First-principles data

According to r²SCAN+rVV10, InBrCl2 (P-1, No. 2) has a band center ε_3p − E_VBM of occupied Cl states of -1.58 eV. According to r²SCAN+rVV10, AgBi2CuSe4 (Pmn2_1, No. 31) has a band center ε_3d − E_VBM of occupied Cu states of -1.92 eV, an occupation n_4p per Se atom of 4.6 and a band center ε_4p − E_VBM of occupied Se states of -3.15 eV. According to r²SCAN+rVV10, Rb2Tl2SnCl6 (C2/m, No. 12) has a band center ε_5s − E_VBM of occupied Sn states of -4.54 eV, an occupation n_5p per Sn atom of 1.3, an occupation n_3p per Cl atom of 5.6 and a band center ε_3p − E_VBM of occupied Cl states of -2.40 eV. According to r²SCAN+rVV10, Cs2CaPaSe4 (P2/m) has a band center ε_4p − E_VBM of occupied Se states of -2.75 eV. According to r²SCAN+rVV10, CsBiZnTe3 (Cmcm) has a band center ε_3d − E_VBM of occupied Zn states of -6.64 eV, an occupation n_5s per Te atom of 1.9, a band center ε_5s − E_VBM of occupied Te states of -10.34 eV, an occupation n_5p per Te atom of 4.8 and a band center ε_5p − E_VBM of occupied Te states of -1.71 eV. According to DFT-r2SCAN, KFeHfS3 (P2_1/m, No. 11) has a band center ε_3p − E_VBM of occupied S states of -3.86 eV. According to r²SCAN+rVV10, Ba2AlTiTe5 (Cmc2_1, No. 36) has a band center ε_5s − E_VBM of occupied Te states of -10.84 eV, an occupation n_5p per Te atom of 4.9 and a band center ε_5p − E_VBM of occupied Te states of -2.36 eV. At the r²SCAN+U+rVV10 level, SrMnInCl5 (C2/c) shows a band center ε_3p − E_VBM of occupied Cl states of -2.42 eV.